Compound; Space group; System; Theory; Result
B19 IrMo; -; T = 600 K; r2SCAN; "median speed (heat carriers along the worst direction) 1.6 km/s; median lifetime (heat carriers along the worst direction) 9.2 ps"
MnP2S6; C2; at 300 K; r²SCAN+rVV10; "cubic forces at classical thermal displacements percent of harmonic 16; four phonon percent of heat carrying phonons scattering 6; tunnelling percent of conductivity 1"